{"compound": "two-atom system of uncharged V and Se in free space", "system": "energetically lowest electronic state obtained", "method": "scalar-relativistic r2SCAN", "HOMO energy at 2 Å [eV]": -4.39}
{"compound": "an isolated pair of neutral F and Al atoms", "system": "lowest electronic state found", "method": "scalar-relativistic r2SCAN", "HOMO energy at 1.4 Å [eV]": -5.93}
{"compound": "two-atom system of uncharged Hf and Ta in free space", "system": "energetically lowest electronic state obtained", "method": "scalar-relativistic r2SCAN", "HOMO energy at 0.4 Å [eV]": -2.57, "HOMO energy at 0.45 Å [eV]": -3.58, "HOMO energy at 0.5 Å [eV]": -1.91, "HOMO energy at 0.6 Å [eV]": -5.27, "HOMO energy at 0.7 Å [eV]": -5.63, "HOMO energy at 0.8 Å [eV]": -5.74}
{"compound": "two-atom system of uncharged Na and Ir in free space", "system": "energetically lowest electronic state obtained", "method": "scalar-relativistic r2SCAN", "HOMO energy at 0.25 Å [eV]": -7.26, "HOMO energy at 0.3 Å [eV]": -6.89, "HOMO energy at 0.35 Å [eV]": -6.97, "HOMO energy at 0.4 Å [eV]": -6.96, "HOMO energy at 0.45 Å [eV]": -6.76, "HOMO energy at 0.5 Å [eV]": -6.21}
{"compound": "two-atom system of uncharged S and In in free space", "system": "energetically lowest electronic state obtained", "method": "scalar-relativistic r2SCAN", "remark": "the basis may hold a barely bound electron too tightly", "HOMO energy at 0.45 Å [eV]": -0.45}
{"compound": "two-atom system of uncharged Cs and Os in free space", "system": "energetically lowest electronic state obtained", "method": "scalar-relativistic r2SCAN", "HOMO energy at 2.6 Å [eV]": -3.66}
{"compound": "two-atom system of uncharged Ga and Bi in free space", "system": "energetically lowest electronic state obtained", "method": "scalar-relativistic r2SCAN", "HOMO energy at 0.35 Å [eV]": -3.49, "HOMO energy at 0.4 Å [eV]": -5.10, "HOMO energy at 0.45 Å [eV]": -2.84, "HOMO energy at 0.5 Å [eV]": -1.75, "HOMO energy at 0.6 Å [eV]": -2.53, "HOMO energy at 0.7 Å [eV]": -2.46}
{"compound": "two-atom system of uncharged O and Ca in free space", "system": "energetically lowest electronic state obtained", "method": "scalar-relativistic r2SCAN", "HOMO energy at 1.4 Å [eV]": -3.47, "HOMO energy at 1.5 Å [eV]": -3.65}
{"compound": "an isolated pair of neutral C and Ru atoms", "system": "lowest electronic state found", "method": "scalar-relativistic r2SCAN", "HOMO energy at 0.45 Å [eV]": -4.20, "HOMO energy at 0.5 Å [eV]": -4.08, "HOMO energy at 0.6 Å [eV]": -3.93, "HOMO energy at 0.7 Å [eV]": -3.47, "HOMO energy at 0.8 Å [eV]": -3.58, "HOMO energy at 0.9 Å [eV]": -3.57}
{"compound": "an isolated pair of neutral O and Zr atoms", "system": "lowest electronic state found", "method": "scalar-relativistic r2SCAN", "HOMO energy at 1 Å [eV]": -2.93, "HOMO energy at 1.1 Å [eV]": -3.07, "HOMO energy at 1.2 Å [eV]": -3.01, "HOMO energy at 1.3 Å [eV]": -3.09, "HOMO energy at 1.4 Å [eV]": -3.26, "HOMO energy at 1.5 Å [eV]": -3.50}
{"compound": "two-atom system of uncharged B and C in free space", "system": "energetically lowest electronic state obtained", "method": "scalar-relativistic r2SCAN", "HOMO energy at 0.25 Å [eV]": -3.00, "HOMO energy at 0.3 Å [eV]": -3.52, "HOMO energy at 0.35 Å [eV]": -4.06, "HOMO energy at 0.4 Å [eV]": -4.59, "HOMO energy at 0.45 Å [eV]": -5.09, "HOMO energy at 0.5 Å [eV]": -5.54}
{"compound": "an isolated pair of neutral Ru and I atoms", "system": "lowest electronic state found", "method": "scalar-relativistic r2SCAN", "HOMO energy at 1.4 Å [eV]": -4.77, "HOMO energy at 1.5 Å [eV]": -4.67, "HOMO energy at 1.6 Å [eV]": -5.27, "HOMO energy at 1.8 Å [eV]": -5.04, "HOMO energy at 2 Å [eV]": -4.84, "HOMO energy at 2.2 Å [eV]": -4.76}